[r²SCAN+D3(BJ)] monoclinic TaPt₂Se₄STe (Cm): DOS within ~0.4 eV of EF = 0.306 states/eV per atom, highest phonon frequency at q = 0 for the cell used in the calculation = 315.7 1/cm, ΔE_mix vs. Cm TaPt₂Se₅Te and Cm TaPt₂S₅Te = 4.779 meV/atom
[HISS] tetragonal Cs₂CaMgAs₂ (P4̄m2): CBM effective mass = 0.21 m_0
[PBEsol] RbNa4CuO2Se (P4/mmm): mean atomic volume = 21.6 Å^3/atom
[LDA] CaCo3B2 (P6/mmm): mean atomic volume = 10.1 Å^3/atom
[r2SCAN] monoclinic Sr₃Ca₃GeO₈ (C2/m), +1.5% biaxial strain in the (001) plane: distance from calcium to the furthest atom in its first coordination sphere = 2.499 Å, strain component in the direction normal to (001) = -0.820 %
[LDA] L12 VIr₃: DOS within ~0.2 eV of EF = 0.555 states/eV per atom, Fermi-surface average of vF = 4.802 10⁵ m/s
[PBEsol] monoclinic Ti₂TaWC₄ (P2/m): B0 = 316 GPa
[HSE12] tetragonal Y₃Sc₂GaN₆ (P4/mmm): single-crystal elastic constant C33 = 363.7 GPa, single-crystal elastic constant C44 = 147.5 GPa, Poisson's ratio from the Hill-averaged bulk and shear moduli = 0.206, longitudinal acoustic velocity (polycrystalline average) = 8.243 km/s, transverse sound velocity vt of the polycrystalline aggregate = 5.017 km/s, elastic Debye temperature θD = 705.8 K
[HSE06] VRhZn (P4/nmm), -1% biaxial strain in the (001) plane: softest optical mode frequency at q = 0 (negative if unstable) = 89.10 1/cm
[optB86b-vdW] AlSiTe3 (P-31m): ΔHf = -0.26 eV atom⁻¹
[PBEsol] BaCo2F6 (P-31m): mean atomic volume = 15.3 Å^3/atom
[HSE06] Al5P2As2Sb (R3m): CBM effective mass = 0.32 m_0
[PBEsol] AgAlSiTe2Se2 (C2): hole eff. mass (directional harmonic avg.) = 0.277 m_0, polycrystalline shear modulus in the Voigt-Reuss-Hill approximation = 19.18 GPa, Hill Young's modulus EH = 48.80 GPa, highest phonon frequency at q = 0 for the cell used in the calculation = 381.9 1/cm, ΔE_mix vs. I4̄ AgAlSiTe₄ and I4̄ AgAlSiSe₄ = 12.74 meV/atom, Poisson's ratio from the Hill-averaged bulk and shear moduli = 0.272
[PET-OMAD-S (machine-learned potential)] cubic Cu₃AsS₄ (P4̄3m), +2.4% biaxial strain in the (001) plane, other dimensions held (remark: without LO-TO splitting): highest Γ-point phonon frequency = 294 1/cm
[SevenNet-l3i5+D3(BJ) (machine-learned potential)] trigonal LaLuCu₂O₄ (P3̄m1): softest optical mode frequency at q = 0 (negative if unstable) = 25.29 1/cm
[r2SCAN] trigonal ordered AlTlTe₀.₅Se₁.₅ (P3m1): mean atomic volume = 25.3 Å^3/atom